DFT results

Stillinger-Weber (force field) predicts that Hg₅SSeTe₃ in R3m (uniaxial strain ε = -2% along [0001]) has a softest optical mode frequency at q = 0 (negative if unstable) of 22.70 cm⁻¹.